## Ca-Rh-Sn compound CaRhSn2 in Cmcm, structure optimized with r2SCAN, axes chosen so that b > c > a
LAK results
average Fermi velocity: 6.99 ×10⁵ m/s

## Al + V system (two neutral atoms in free space), lowest-lying state found, central collision (b = 0), energy in the centre-of-mass frame
scalar-relativistic ωB97M-V results
remark: not checked against measurements
apsis of the collision at 1000 eV: 0.4301 angstrom
apsis of the collision at 3000 eV: 0.2788 angstrom

## adsorbate-free Ru(0001), surface Ru atom (bonded to 9 Ru, and to C of the adsorbate; level with the adsorbate-free surface's top heavy atom; one of 3 alike) beside reacted AlMe2(OiPr) (split into C4H10AlO (on Ru) and CH3 (on Ru)), coverage = 0.99/nm2
PBEsol ΔSCF on r²SCAN+rVV10 geometries results
remark: its lab check passed, but had no case like this; other products may be lower
Ru 3d5/2 binding energy (referenced to the Fermi level, calibrated to one measured line): 279.81 eV
Ru 3d5/2 relative binding energy (substrate line set to zero): -0.18 eV

## Li + Ir system (two neutral atoms in free space), for the lowest state found, signed by the polarity of the iridium end
scalar-relativistic r²SCAN results
electric dipole moment at an internuclear distance of 1.5 Å: -2.79 D
electric dipole moment at an internuclear distance of 1.6 Å: -3.19 D
electric dipole moment at an internuclear distance of 1.8 Å: -3.86 D
electric dipole moment at an internuclear distance of 2 Å: -4.32 D

## loss of one O atom from adsorbed HCO to the surface, forming CH* and O*, on Si-terminated MoSi2(112) in the tetragonal phase
harmonic transition-state theory on r²SCAN+rVV10//rev-vdW-DF2 results
remark: the same calculation in rev-vdW-DF2 missed its lab check on barriers
log10(k_1/s⁻¹), forward step, T = 200 °C: 3.5
log10(k_1/s⁻¹), forward step, T = 300 °C: 5.2
log10(k_1/s⁻¹), forward step, T = 400 °C: 6.4

## clean monoclinic ZrO2(-111) surface, C atom (in C5HF6O2; bonded to O and 2 C; one of 2 alike) of reacted hexafluoroacetylacetone (enol) (split into C5HF6O2 (on Zr) and H (on O)), coverage = 0.75/nm2
r²SCAN+rVV10 results
remark: other products may be lower
length of the C–O bond: 1.25 angstrom
min. C-C bond distance: 1.40 angstrom
largest bonded C–C distance: 1.54 angstrom
height above the topmost non-hydrogen atom of the adsorbate-free surface: 2.0 angstrom

## α-cristobalite SiO2(101) with a surface fluorine density of 4.9 nm⁻², etch step (*O)2SiF2 + CF2(g) → (*O)SiF2-CF2-*O (CF2 inserting into the Si-O back bond; once the site has reacted with 1 HF), in-plane cell area of 1.63 nm²
r²SCAN+rVV10 results
highest occupied level of the slab relative to the vacuum level before reaction: -9.26 eV
slab LUMO energy vs. vacuum before the reaction step: -2.27 eV
outward dipole moment of the cell at the TS relative to the unreacted surface: 0.02 e Å

## aqueous cleavage of the Ti-N bond of Ti(OOH)(OH)2-NHTi(OH)3 (a cluster model of titanium nitride in peroxide) by water, hydrolysis pathway, in pure water, 3 extra water molecules treated explicitly
LC-ωPBE-D3(BJ)/SMD//B3LYP-D4 results
remark: this method missed its lab check; the change with temperature is unreliable; the metal has fewer neighbors than in many solids, so may react far more easily than its film; the metal may hold too few waters; ωB97M-V's barriers on metals are below measured ones; forms with a further bridge, which can be much lower, were left out
log10 of the Eyring rate constant per bond (s⁻¹) in pure water at 80 °C: 8.4
log10 of the Eyring rate constant per bond (s⁻¹) in pure water at 160 °C: 7.6

## overlayer of Cl atoms on HfSi(210) (Si termination, b < c < a), A = 1.07 nm²
rev-vdW-DF2 results
Φ(θ = 0.9 nm⁻²): 4.91 eV
mean Bader partial charge summed over each adsorbate, at 0.9 adsorbates per square nanometer: -0.62 e
Φ(θ = 3.7 nm⁻²): 5.96 eV
mean Bader partial charge summed over each adsorbate, at 3.7 adsorbates per square nanometer: -0.58 e
Φ(θ = 5.6 nm⁻²): 5.82 eV
mean Bader partial charge summed over each adsorbate, at 5.6 adsorbates per square nanometer: -0.61 e

## C + Ta system (two neutral atoms in free space), for the lowest state found, signed by the polarity of the tantalum end
scalar-relativistic r²SCAN results
electric dipole moment at an internuclear distance of 0.5 Å: 0.65 D
electric dipole moment at an internuclear distance of 0.6 Å: -0.84 D
electric dipole moment at an internuclear distance of 0.7 Å: -0.14 D
electric dipole moment at an internuclear distance of 0.8 Å: 1.03 D
electric dipole moment at an internuclear distance of 0.9 Å: 3.01 D
electric dipole moment at an internuclear distance of 1 Å: -0.52 D

## wurtzite GaN with Mg on 16.7% of the cation sites and Ti on 16.7% of the cation sites, (0001) film at 0% biaxial strain, one quasi-random Ga32Mg8Ti8N48 cell
r²SCAN+rVV10 results
average Bader charge of Ga: 1.65 e
average Bader charge of Mg: 1.70 e
average Bader charge of Ti: 2.04 e
average Bader charge of N: -1.73 e

## CoCp(CO)2 adsorbed on hydroxylated hexagonal La2O3(0001), with 10.0 OH per nm², coverage 0.83 × 10¹⁴ cm⁻², molecular state
r²SCAN+rVV10 results
remark: one of several forms of this termination; the surface is metastable, as it has a lower form; a bond of the surface opens
largest C-C bond length change, adsorbed minus free molecule: -0.029 angstrom

## SrTiO3 perovskite, (111) film at +1% biaxial strain, space group Cc, pseudocubic axes a ≤ b ≤ c
r²SCAN+rVV10 results
remark: not checked against measurements; functionals disagree on how polar it is; the cell is polar, so this may be a frozen ferroelectric's response; omits the quantum motion that keeps real SrTiO3 non-polar
ionic polarization calculated from formal charges: 14.6 μC cm⁻²

## amorphous InGaZnO4 (cooled at 270 K/ps), Zn atom (neighbours O at 1.92, 1.96, 2.00 and 2.33 Å; nearest metal Zn at 2.93 Å; 1.73 Å from the defect) at an O vacancy (charge +1; the missing O was bonded to 1 In and 2 Zn; nearest metals Zn at 1.7 Å, In at 1.9 Å, Zn at 2.3 Å, In at 3.3 Å and Zn at 3.3 Å)
HSE06 on r²SCAN geometries results
remark: not checked against measurements; a learned potential made the glass; it may ionize in a larger cell; the isotropic part lacks core polarization; this form is never the stable one in HSE06
isotropic ⁶⁷Zn hyperfine coupling constant: 56.7 MHz
⁶⁷Zn hyperfine tensor eigenvalue closest to zero: 51.5 MHz
intermediate-magnitude principal value of the ⁶⁷Zn hyperfine tensor: 53.7 MHz
largest-magnitude principal value of the ⁶⁷Zn hyperfine tensor: 64.9 MHz

## (110) surface of CuCl, ligand transfer Cl* + H(Me2amd) → Me2amd* + HCl (Me2amd = N,N'-dimethylacetamidinate), which hands Me2amd to a top Cu atom (originally bonded to 3 Cl), cell area 1.60 nm²
ωB97M-V//r²SCAN+rVV10 results
remark: r2SCAN+rVV10 missed its lab check on barriers; a higher saddle may lie on the way; the product has a lower form; the whole slab distorted, so it may not be the real surface
largest cumulative energy rise from any state to a later one on the reaction and desorption pathway: 1.92 eV

## lanthanum platinum boride (LaPt2B) in P6_222, relaxed using the r2SCAN functional
r²SCAN + Boltzmann transport with a constant mean free path results
remark: this method missed its lab check
apparent carrier concentration from the magnitude of the mean Hall coefficient at 295 K: 1.01 ×10²² cm⁻³
Hall mobility per nm of mean free path at 295 K: 2.09 cm² V⁻¹ s⁻¹

## Zr-for-Ti substitution at the (100) 180° domain wall of tetragonal PbTiO3, a and b constrained to SrTiO3 substrate values, total defect charge q = 0, defect at x, y, z = (0.5, 0.5, 0.5) in the non-polar parent phase cell, one per 145 Å² of wall area
r²SCAN on r²SCAN+rVV10 geometries results
remark: not checked against measurements
trapping energy of the defect at the domain wall, positive if attractive: 0.085 eV
magnitude of the defect energy difference between the two domains: 0.000 eV

## surface reaction NH3_ads → NH2_ads + H_ads on Mo(110) with 2.7 × 10¹⁴ cm⁻² of preadsorbed CH2CHCH2, A = 1.12 nm²
harmonic transition-state theory on rev-vdW-DF2 results
remark: this method missed its lab check on clean surfaces' barriers; the barrier may be too high, as the path starts above the reactants' lowest state
log10(k_1/s⁻¹), forward step, T = 200 °C: 5.4
log10(k_1/s⁻¹), forward step, T = 300 °C: 6.6
log10(k_1/s⁻¹), forward step, T = 400 °C: 7.5
common logarithm of the rate constant of the back reaction in s⁻¹ per site, at 300 °C and unit coverages: -2.2

## cubic zinc-blende Zn0.67Mg0.33O with 16.7% of the cations substituted by Be, fully relaxed, single Zn24Mg16Be8O48 SQS
HSE06 on r²SCAN+rVV10 geometries results
remark: not checked against measurements
total energy difference with respect to the wurtzite phase: 30.3 meV per formula unit

## second transition state in the aqueous cleavage of the Si-O bond of Si(OSiH3)2(CH3)-OSiH3 (a cluster model of a low-k organosilicate) by water (helped by H2PO4⁻), 3 further explicit waters, etchant at 1 mol/L, associative path; at this point: H transfer
B3LYP-D4/C-PCM results
Si–O(leaving group) distance: 1.820 angstrom
imaginary frequency magnitude: 609 cm-1

## lutetium magnesium germanide (Lu2MgGe2) in P4/mbm, relaxed using the r2SCAN functional
r²SCAN results
average Fermi velocity: 5.70 ×10⁵ m/s

## tin in place of an titanium atom in amorphous TiSi, sample mean, one value per site
PBEsol on r²SCAN geometries results
remark: not checked against measurements; a learned potential made the glass; some hops differ from the host atom's; sites were chosen for an easy hop of the host's atom
dopant–vacancy pair binding energy, adjacent Ti vacancy, positive if attractive: 0.08 eV

## cubic zinc-blende Al0.67Sc0.33N with 2.08% of the cations substituted by Y, fully relaxed, single Al31Sc16YN48 SQS
r²SCAN+rVV10 results
remark: not checked against measurements
a-axis length: 4.549 angstrom

## gaseous AlCpMe2, name: (cyclopentadienyl)dimethylaluminium
r²SCAN-D4//ωB97X-D3(BJ) results
remark: not checked against measurements
vertical ionisation energy (VIE): 7.77 eV
IE_ad: 7.69 eV